Computed values

compound  symmetry  theory  remark  energy of mixing from RbInBr4 and AgInBr4 in the P21/c structure [meV/atom]
RbAgIn2Br8  P-1  PBEsol  doubtful: the cell and its end members may not have kept one structure  10.17